DFT results

ZnO (F-43m), -1.5% biaxial strain in the (110) plane | DFT (PBEsol) (remark: doubtful) | static dielectric constant 11.1; vs measured: unstrained ZnO (wurtzite, P63mc): static permittivity = 8.5 (298 K)
Ag1 Au1 B2 C2 (#164) | rev-vdW-DF2 | formation energy 0.32 eV atom⁻¹
Ge2 O6 Sn1 Ti1 (#25) | DFT (PBE) | calculated E_gap 1.72 eV
K2CuSbCl6 (Fm-3m), on the lattice of K2CuSbBr6 | DFT (PBEsol) | calculated Eg (direct) 1.432 eV
Cd3 S3 Se2 Zn2 (#160) | DFT (PBEsol) | unit cell dimension a 4.065 Å | c lattice constant 49.92 Å | crystallographic density Dx 5.035 g/cm3 | mean distance to the closest neighbouring atom 2.425 Å
Mo3 Ni2 Si10 (#139) | LAK | electronic DOS in a window of about ±0.4 eV centered on the Fermi energy 0.336 states/eV per atom
Mn1 O3 Si1 (#148), in the MnGeO₃ lattice | hybrid DFT (HSE06) | total magnetic moment per atom 0.00 μB per atom
ordered GaAs₀.₇₅P₀.₂₅ (#8), ε_biax = -1% in the (001) plane | PBE+D3+SOC | hole effective mass (harmonic mean over directions) 0.138 m_0
Fe1 Ni1 O2 (#10) | DFT (PBE) (remark: doubtful: the average over energy may be far from the value at the Fermi level itself, and can even change the other way) | electronic DOS in a window of about ±0.4 eV centered on the Fermi energy 0.757 states/eV per atom
As2 B1 Ga5 N4 (#156) | DFT (LDA) (remark: doubtful: it includes the strain energy of another functional's geometry) | formation energy -0.35 eV atom⁻¹
Cu3 Ir1 (#12) | PET-OMat-S (machine-learned potential) (remark: without LO-TO splitting) | ω_max(Γ) 243 1/cm
As1 In1 (#186), in the InSb lattice | DFT (PBEsol) | incompressibility 17 GPa; vs measured: unstrained As1 In1 (cubic, F-43m): bulk modulus = 58 GPa